MnAu5Al [P4/mmm] by PBEsol -> density of states within about 0.4 eV of the Fermi level 0.416 states/eV per atom, spin polarisation near the Fermi level -22.27 %, largest spin moment on one atom 4.102 μB, orbital moment of the most magnetic element -0.019 μB